First-principles data

Within r²SCAN, an O–Sc defect pair (O_i–Sc_Si) in 4H-silicon carbide (minimum-energy configuration at every charge state) (remark: the spin is unsure; not checked against measurements) is found to have a minimum principal component of the elastic dipole tensor, charge state +1, Fermi level at the valence band maximum (positive for expansion) of 6.1 eV, a middle of the three eigenvalues of the elastic dipole P, charge state q = +1, Fermi level pinned at the VBM, P > 0 for expansion of 27.5 eV and a most positive principal value of the elastic dipole tensor for charge state +1, Fermi level pinned at the VBM (positive for an expansive defect) of 43.1 eV.
A vacancy–Hf defect pair (Va_O–Hf_Al) in rhombohedral lanthanum aluminum oxide (minimum-energy configuration at every charge state) was studied in HSE06 (remark: rough, as the host's stress is far from linear; not checked against measurements), where its minimum principal component of the elastic dipole tensor, charge state +1, Fermi level at the valence band maximum (positive for expansion) equals 13.1 eV, its middle of the three eigenvalues of the elastic dipole P, charge state q = +1, Fermi level pinned at the VBM, P > 0 for expansion equals 16.6 eV and its most positive principal value of the elastic dipole tensor for charge state +1, Fermi level pinned at the VBM (positive for an expansive defect) equals 17.3 eV.
A Ge–C defect pair (Ge_Zr–C_O) in monoclinic zirconium oxide (minimum-energy configuration at every charge state) was studied in HSE06 (remark: not checked against measurements), where its minimum principal component of the elastic dipole tensor, charge state -2, Fermi level at the valence band maximum (positive for expansion) equals -5.3 eV, its middle of the three eigenvalues of the elastic dipole P, charge state q = -2, Fermi level pinned at the VBM, P > 0 for expansion equals 5.5 eV and its most positive principal value of the elastic dipole tensor for charge state -2, Fermi level pinned at the VBM (positive for an expansive defect) equals 17.3 eV.
Within DD-r2SCAN, interstitial Fe in α-Al2O3 (R-3c) (in its lowest form at each charge) (remark: the supercell may bias an open shell's anisotropy; not checked against measurements) is found to have a minimum principal component of the elastic dipole tensor, charge state +3, Fermi level at the valence band maximum (positive for expansion) of 7.4 eV, a middle of the three eigenvalues of the elastic dipole P, charge state q = +3, Fermi level pinned at the VBM, P > 0 for expansion of 7.4 eV and a most positive principal value of the elastic dipole tensor for charge state +3, Fermi level pinned at the VBM (positive for an expansive defect) of 49.2 eV.
Within DD-r2SCAN, Ca on Ga's site next to interstitial Li in wurtzite GaN (P63mc) (in its lowest form at each charge) (remark: not checked against measurements) is found to have a minimum principal component of the elastic dipole tensor, charge state +1, Fermi level at the valence band maximum (positive for expansion) of 13.0 eV, a middle of the three eigenvalues of the elastic dipole P, charge state q = +1, Fermi level pinned at the VBM, P > 0 for expansion of 20.1 eV and a most positive principal value of the elastic dipole tensor for charge state +1, Fermi level pinned at the VBM (positive for an expansive defect) of 23.6 eV.
Within PBEsol, a vacancy–Cr defect pair (Va_Ta–Cr_Ta) in bcc tantalum metal (most stable configuration on the diffusion path) (remark: this method missed its lab check) is found to have a P_min, lowest principal value of the elastic dipole tensor P_ij (P > 0 for expansion) of -18.5 eV, a middle principal value of the elastic dipole tensor P_ij (positive = expands the crystal) of -18.4 eV and a largest principal value of the elastic dipole tensor (positive for lattice expansion) of -18.4 eV.
Within DD-r2SCAN, Au substituting for In in indium(III) phosphide (minimum-energy configuration at every charge state) is found to have a minimum principal component of the elastic dipole tensor, charge state -1, Fermi level at the valence band maximum (positive for expansion) of -7.0 eV, a middle of the three eigenvalues of the elastic dipole P, charge state q = -1, Fermi level pinned at the VBM, P > 0 for expansion of -2.0 eV and a most positive principal value of the elastic dipole tensor for charge state -1, Fermi level pinned at the VBM (positive for an expansive defect) of -2.0 eV.
A Sn–Ca defect pair (Sn_Ga–Ca_Ga) in beta-gallia (C2/m) (minimum-energy configuration at every charge state) was studied in r²SCAN (remark: not checked against measurements), where its lowest principal elastic dipole moment at charge 0 (positive sign: defect expands the lattice) equals 18.6 eV, its intermediate eigenvalue of the elastic dipole tensor in charge state 0 (positive for lattice expansion) equals 19.4 eV and its maximum eigenvalue of the elastic dipole tensor P_ij for q = 0 (positive = expansive) equals 24.1 eV.
Cd on Be's site next to a vacancy of Be in wurtzite BeO (P63mc) (in the lowest form on its migration path) was studied in r²SCAN (remark: a rival form or path lies close; not checked against measurements), where its minimum principal component of the elastic dipole tensor, charge state -2, Fermi level at the valence band maximum (positive for expansion) equals 17.0 eV, its middle of the three eigenvalues of the elastic dipole P, charge state q = -2, Fermi level pinned at the VBM, P > 0 for expansion equals 31.7 eV and its most positive principal value of the elastic dipole tensor for charge state -2, Fermi level pinned at the VBM (positive for an expansive defect) equals 34.7 eV.
A Sn interstitial in cubic scandium(III) oxide (Ia-3) (most stable configuration on the diffusion path) was studied in HSE06 (remark: a rival form or path lies close; not checked against measurements), where its minimum principal component of the elastic dipole tensor, charge state +4, Fermi level at the valence band maximum (positive for expansion) equals 15.3 eV, its middle of the three eigenvalues of the elastic dipole P, charge state q = +4, Fermi level pinned at the VBM, P > 0 for expansion equals 17.0 eV and its most positive principal value of the elastic dipole tensor for charge state +4, Fermi level pinned at the VBM (positive for an expansive defect) equals 21.3 eV.
Cu on Zn's site next to Na on Zn's site in wurtzite ZnO (P63mc) (in its lowest form at each charge) was studied in HSE06 (remark: not checked against measurements), where its minimum principal component of the elastic dipole tensor, charge state -1, Fermi level at the valence band maximum (positive for expansion) equals 2.8 eV, its middle of the three eigenvalues of the elastic dipole P, charge state q = -1, Fermi level pinned at the VBM, P > 0 for expansion equals 4.6 eV and its most positive principal value of the elastic dipole tensor for charge state -1, Fermi level pinned at the VBM (positive for an expansive defect) equals 4.9 eV.
Within DD-r2SCAN, F on O's site next to La on Hf's site in monoclinic HfO2 (P21/c) (in its lowest form at each charge) (remark: the supercell may bias an open shell's anisotropy; not checked against measurements) is found to have a minimum principal component of the elastic dipole tensor, charge state +1, Fermi level at the valence band maximum (positive for expansion) of 10.0 eV, a middle of the three eigenvalues of the elastic dipole P, charge state q = +1, Fermi level pinned at the VBM, P > 0 for expansion of 19.3 eV and a most positive principal value of the elastic dipole tensor for charge state +1, Fermi level pinned at the VBM (positive for an expansive defect) of 27.6 eV.
Within HSE06, a C–C defect pair (C_O–C_O) in ordered Hf0.5Zr0.5O2 (Pc) (alloy with ordered site occupancies, energetically preferred defect structure taken separately for each charge) (remark: not checked against measurements) is found to have a minimum principal component of the elastic dipole tensor, charge state +2, Fermi level at the valence band maximum (positive for expansion) of 4.0 eV, a middle of the three eigenvalues of the elastic dipole P, charge state q = +2, Fermi level pinned at the VBM, P > 0 for expansion of 6.5 eV and a most positive principal value of the elastic dipole tensor for charge state +2, Fermi level pinned at the VBM (positive for an expansive defect) of 20.4 eV.
A Hf–Ge defect pair (Hf_Si–Ge_Si) in β-silicon nitride (minimum-energy configuration at every charge state) was studied in r²SCAN (remark: the pair may not be bound; not checked against measurements), where its lowest principal elastic dipole moment at charge 0 (positive sign: defect expands the lattice) equals 19.4 eV, its intermediate eigenvalue of the elastic dipole tensor in charge state 0 (positive for lattice expansion) equals 26.8 eV and its maximum eigenvalue of the elastic dipole tensor P_ij for q = 0 (positive = expansive) equals 31.3 eV.
Ga on the P site in gallium(III) phosphide (minimum-energy configuration at every charge state) was studied in DD-r2SCAN (remark: not checked against measurements), where its minimum principal component of the elastic dipole tensor, charge state -1, Fermi level at the valence band maximum (positive for expansion) equals 0.0 eV, its middle of the three eigenvalues of the elastic dipole P, charge state q = -1, Fermi level pinned at the VBM, P > 0 for expansion equals 6.6 eV and its most positive principal value of the elastic dipole tensor for charge state -1, Fermi level pinned at the VBM (positive for an expansive defect) equals 6.6 eV.
Within HSE06, a N–Mo defect pair (N_O–Mo_In) in bixbyite indium sesquioxide (minimum-energy configuration at every charge state) (remark: not checked against measurements) is found to have a minimum principal component of the elastic dipole tensor, charge state +2, Fermi level at the valence band maximum (positive for expansion) of -3.3 eV, a middle of the three eigenvalues of the elastic dipole P, charge state q = +2, Fermi level pinned at the VBM, P > 0 for expansion of -2.7 eV and a most positive principal value of the elastic dipole tensor for charge state +2, Fermi level pinned at the VBM (positive for an expansive defect) of 1.0 eV.
Within r²SCAN, a H–vacancy defect pair (H_i–Va_Si) in α-quartz silicon dioxide (minimum-energy configuration at every charge state) (remark: the supercell may bias an open shell's anisotropy; depends on the cell's size; not checked against measurements) is found to have a minimum principal component of the elastic dipole tensor, charge state +1, Fermi level at the valence band maximum (positive for expansion) of -22.5 eV, a middle of the three eigenvalues of the elastic dipole P, charge state q = +1, Fermi level pinned at the VBM, P > 0 for expansion of 4.1 eV and a most positive principal value of the elastic dipole tensor for charge state +1, Fermi level pinned at the VBM (positive for an expansive defect) of 15.2 eV.
Within r²SCAN, a vacancy–Mg defect pair (Va_C–Mg_C) in diamond (carbon) (minimum-energy configuration at every charge state) (remark: the spin is unsure) is found to have a lowest principal elastic dipole moment at charge 0 (positive sign: defect expands the lattice) of 9.7 eV, an intermediate eigenvalue of the elastic dipole tensor in charge state 0 (positive for lattice expansion) of 21.1 eV and a maximum eigenvalue of the elastic dipole tensor P_ij for q = 0 (positive = expansive) of 21.1 eV.
Within HSE06, Hf on La's site next to Sr on La's site in hexagonal La2O3 (P-3m1) (in its lowest form at each charge) (remark: the supercell may bias an open shell's anisotropy; unreliable, as a carrier is only weakly bound; not checked against measurements) is found to have a minimum principal component of the elastic dipole tensor, charge state -1, Fermi level at the valence band maximum (positive for expansion) of 0.1 eV, a middle of the three eigenvalues of the elastic dipole P, charge state q = -1, Fermi level pinned at the VBM, P > 0 for expansion of 0.8 eV and a most positive principal value of the elastic dipole tensor for charge state -1, Fermi level pinned at the VBM (positive for an expansive defect) of 4.5 eV.
Within r²SCAN, a vacancy–Sb defect pair (Va_Ge–Sb_Ge) in germanium (minimum-energy configuration at every charge state) is found to have a minimum principal component of the elastic dipole tensor, charge state -2, Fermi level at the valence band maximum (positive for expansion) of -8.8 eV, a middle of the three eigenvalues of the elastic dipole P, charge state q = -2, Fermi level pinned at the VBM, P > 0 for expansion of -2.2 eV and a most positive principal value of the elastic dipole tensor for charge state -2, Fermi level pinned at the VBM (positive for an expansive defect) of -0.7 eV.
A Zr–Ca defect pair (Zr_Al–Ca_Al) in aluminum nitride (minimum-energy configuration at every charge state) was studied in HSE06 (remark: not checked against measurements), where its minimum principal component of the elastic dipole tensor, charge state -1, Fermi level at the valence band maximum (positive for expansion) equals 13.2 eV, its middle of the three eigenvalues of the elastic dipole P, charge state q = -1, Fermi level pinned at the VBM, P > 0 for expansion equals 37.1 eV and its most positive principal value of the elastic dipole tensor for charge state -1, Fermi level pinned at the VBM (positive for an expansive defect) equals 39.9 eV.
A vacancy–vacancy defect pair (Va_Zn–Va_Zn) in zinc(II) selenide (minimum-energy configuration at every charge state) was studied in DD-r2SCAN (remark: the pair may not be bound; not checked against measurements), where its minimum principal component of the elastic dipole tensor, charge state -3, Fermi level at the valence band maximum (positive for expansion) equals -10.2 eV, its middle of the three eigenvalues of the elastic dipole P, charge state q = -3, Fermi level pinned at the VBM, P > 0 for expansion equals -7.5 eV and its most positive principal value of the elastic dipole tensor for charge state -3, Fermi level pinned at the VBM (positive for an expansive defect) equals -6.4 eV.
Mo substituting for Sn in rutile stannic oxide (P4_2/mnm) (minimum-energy configuration at every charge state) was studied in HSE06 (remark: the supercell may bias an open shell's anisotropy; not checked against measurements), where its lowest principal elastic dipole moment at charge 0 (positive sign: defect expands the lattice) equals -3.2 eV, its intermediate eigenvalue of the elastic dipole tensor in charge state 0 (positive for lattice expansion) equals -2.5 eV and its maximum eigenvalue of the elastic dipole tensor P_ij for q = 0 (positive = expansive) equals -1.0 eV.
Within r²SCAN, a Ge–F defect pair (Ge_Y–F_O) in cubic yttrium(III) oxide (Ia-3) (minimum-energy configuration at every charge state) (remark: not checked against measurements) is found to have a lowest principal elastic dipole moment at charge 0 (positive sign: defect expands the lattice) of 3.0 eV, an intermediate eigenvalue of the elastic dipole tensor in charge state 0 (positive for lattice expansion) of 3.7 eV and a maximum eigenvalue of the elastic dipole tensor P_ij for q = 0 (positive = expansive) of 6.8 eV.